Q: What does DD-PBE0 on HSE06 geometries give for the Ca–H complex (Ca_Ga–Hᵢ) in gallium(III) nitride (GaN) (charge +1, spin 1/2, about C1 symmetry, nucleus: Ga with 4 N at 1.93 to 1.95 Å, 4.69 Å from the atom with the most spin) (remark: the isotropic part lacks core polarization)?
A: The Fermi contact term for ⁶⁹Ga is -16.1 MHz and the axial hyperfine coupling constant b of ⁶⁹Ga (with A∥ = a + 2b) is 3.44 MHz.

Q: What does r2SCAN meta-GGA give for Cd migration by the vacancy mechanism in MoN (Pnma) (on Mo's site, paired with a vacancy of Mo, axes b < c < a) (remark: not checked against measurements; the perfect host can distort, which makes this less sure; a structure wasn't relaxed in its final electronic state; activation energies built on it missed their lab check)?
A: The migration energy along [010] is 3.15 eV, the upper-bound migration barrier for diffusion in the (100) plane is 3.44 eV, the upper bound on the barrier to 3D long-range migration, Em is 3.68 eV and the E_saddle,max (solute hops) − E_min (solute–vacancy pair) is 0.33 eV.

Task: estimate the HISS result for interstitial hydrogen near the Al₂O₃/Si(001) heterointerface (0.1 Å into the Si from interface 1, the upper (001) face of Si against Al2O3, bonded to 1 O at charge +1, bonded to 1 Si at charge -1, Fermi level at the VBM of Si, against H2 molecules) (remark: one site in one model; not checked against measurements).
Answer: defect formation energy E_f for q = +1 0.10 eV, defect formation energy E_f for q = 0 0.75 eV and defect formation energy E_f for q = -1 1.70 eV

Q: What does DD-r2SCAN give for the La–Y complex (La_Hf–Y_Hf) in ferroelectric orthorhombic hafnium dioxide (in its lowest form at each charge) (remark: the pair may not be bound; its two charges lie on unlike sites or axes; not checked against measurements)?
A: The (2-/0) charge transition level above the VBM is 1.43 eV, the linear pressure coefficient of ε(0/-2) − E_VBM is 8 meV/GPa and the pressure coefficient of EC − ε(0/-2) is 3 meV/GPa.

Task: estimate the HSE06 on r2SCAN geometries result for an O atom (bonded to 1 Ga and 2 Zn; 3.01 Å from the defect) at interstitial H (charge -1; as a hydroxyl; nearest metals Zn at 2.6 Å, In at 2.7 Å, Ga at 2.8 Å, In at 2.9 Å and In at 2.9 Å) in amorphous In-Ga-Zn-O (In:Ga:Zn = 5:1:6) (remark: such values missed their lab check; a learned potential made the glass; it may ionize in a larger cell; metals trap two of the electrons, and in HSE06 such forms are almost never as stable as charge +1).
Answer: ¹⁷O quadrupole coupling C_Q (eQV_zz/h) 3.22 MHz

Task: estimate the HISS result for the Ca–H complex (Ca_Ga–Hᵢ) in β-gallia (on the Ga site with 6 O neighbours at a mean 2.00 Å, net spin 1 μB at charge +1 and 0 μB at charge 0) (remark: this method missed its lab check).
Answer: (0/+) charge transition level above the VBM 1.10 eV and (0/+) charge transition level below the CBM 4.30 eV

Task: estimate the r2SCAN ΔSCF on r2SCAN+rVV10 geometries result for a surface Zn atom (bonded to 3 O; 1.3 Å below the adsorbate-free surface's top heavy atom) beside reacted AlEt3 (split into C4H10Al (on O) and C2H5 (on Zn)) on hydroxylated (0001) slab of wurtzite ZnO (bridging OH: 5.6 nm⁻²) (coverage 0.92 per nm²) (remark: its lab check passed, but had no case like this; the slab has an unscreened polarization field; the slab's own field lowers the top's lines by roughly 0.2 eV against the substrate's; its calibration, in a metal, may not carry over; other products may be lower).
Answer: Zn 2p3/2 core-level binding energy (CLBE, from the surface's pre-adsorption vacuum level, aligned to one measured peak) 1024.53 eV

Q: What does rev-vdW-DF2 give for the reaction Ir(MeCp)(chd)* → Ir(MeCp)* + chd* on Ir(211) precovered with 5.5 H per nm² (1.82 nm² cell, chd: 1,3-cyclohexadiene)?
A: The stretched Ir-C bond length in the TS geometry (bond breaking) is 2.80 Å, the absolute value of the transition-state imaginary frequency, frozen slab is 69 1/cm, the total net Bader charge of the adsorbed species in the TS geometry is -0.07 e and the ZPE correction to Ea,fwd is -0.04 eV.

Q: What does PBEsol (partly with r2SCAN force constants) + T-matrix and Boltzmann transport give for a Sn-for-C substitution (Sn_C) in 3C-carborundum (F4̄3m, No. 216) (charge +2, 2 unpaired electrons, no free-carrier scattering, 1e20 defects/cm³) (remark: the same calculation in r2SCAN missed its lab check on dopants that give free carriers; leaves out scattering by the defect's spin or reorientation; may not be converged in the phonon mesh; rough, as its electronic state depends on the k-points)?
A: The phonon thermal conductivity at 300 K with the defect's mass mismatch but unchanged force constants is 180 W/(m·K).

Q: What does RPBE on rescaled r2SCAN geometries give for interstitial Br in Ti5Si3 (P63/mcm) (under 1 bar each of HBr and H2, if no compound forms) (remark: not checked against measurements)?
A: The log10 of the equilibrium concentration of dissolved Br in atoms per host atom at 100 °C is -17.6, the log10 of the equilibrium concentration of dissolved Br in atoms per host atom at 400 °C is -12.6 and the log10 of the equilibrium concentration of dissolved Br in atoms per host atom at 800 °C is -10.2.

Q: What does r2SCAN meta-GGA give for boron nitride (BN) (P6₃mc, No. 186) (wurtzite structure, in shear on (0001) along [2-1-10], other stresses relaxed) (remark: not checked against measurements)?
A: The engineering shear strain at peak shear stress is 28 %.

Task: estimate the HSE06-D3(BJ)//r2SCAN+rVV10 with a ωB97M-V cluster correction result for the etch step (*Si)(*SiH)2Si• + COF2(g) → (*Si)(*SiH)2SiF + COF(g) (the dangling bond taking F from COF2) on Si(110), with one H on each top Si atom (1.25 nm² cell) (remark: r2SCAN+rVV10 missed its lab check on barriers; semilocal DFT tends to lower or remove radicals' barriers).
Answer: energy barrier from the adsorbed reactants to the transition state 1.50 eV, energy of the transition state with respect to the infinitely separated reactants 1.33 eV, backward barrier from the surface-bound products 2.01 eV and ΔE_overall (maximum of later-state minus earlier-state energy, incl. desorption) 1.50 eV

Q: What does r2SCAN+rVV10 give for monoclinic ZrO₂, space group P21/c, with La on 6.25% and Mo on 3.12% of cation sites (stress-free, one quasi-random Zr29La2MoO64 cell)?
A: The average bond length of O is 2.139 Å.

Task: estimate the r2SCAN on HSE06 geometries result for a vacancy on the O sublattice (V_O) in indium gallium zinc oxide (InGaZnO₄) (P2/m, No. 10) (Ga and Zn ordered in rows, charge +1, spin 1/2, on the O site with 3 In and 1 Zn at a mean 2.12 Å, about Cs symmetry, nucleus: O with 1 Ga at 1.99 Å and 3 In at 2.18 to 2.23 Å, 2.18 Å from the atom with the most spin, mean of 2 alike) (remark: this charge is never the stable one; in a test radical the isotropic part was over 25% off the all-electron value).
Answer: isotropic ¹⁷O hyperfine constant A_iso -63.7 MHz and anisotropic ¹⁷O hyperfine coupling constant b (A∥ = a + 2b) -8.21 MHz

Task: estimate the RPBE result for an O vacancy near the interface of nitrided SiO2 on the polar faces of 4H-SiC (0.6 Å into the amorphous SiO2 from interface 2, the C face, (000-1), of 4H-SiC against nitrided SiO2, total charge 0, reaction: Si-C + H2 → Si-H + H-C) (remark: one path at one site in one model; may include a change elsewhere in the stack; the reactants have a lower arrangement; not checked against measurements).
Answer: EIS − E(site⁰) − E(H₂, gas) 0.83 eV

Q: What does HSE06 + one-dimensional multiphonon theory give for a C-for-O substitution (C_O) in ordered Hf₀.₅Zr₀.₅O₂ (Pc, No. 7) (on the O site with 1 Hf + 2 Zr neighbours at a mean 2.11 Å, net spin 1 μB at charge +1 and 0 μB at charge 0, in a metastable form at charge +1) (remark: one charge is never the lowest (negative U); the host also self-traps holes; depends on where the coupling is taken; such values missed their lab check badly, and real capture can be far faster)?
A: The direct multiphonon-emission cross section for valence-band hole capture at 300 K, q = 0 is 3e-23 cm², the direct multiphonon-emission cross section for valence-band hole capture at 150 K, q = 0 is 1.6e-24 cm², the direct multiphonon-emission cross section for valence-band hole capture at 450 K, q = 0 is 5.5e-22 cm², the nonradiative hole capture coefficient at 300 K, direct multiphonon emission, for a centre initially in charge state 0 is 2.2e-16 cm³/s and the Ea of the hole-capture cross-section σp(T) around 300 K (initial charge state q = 0) is 0.16 eV.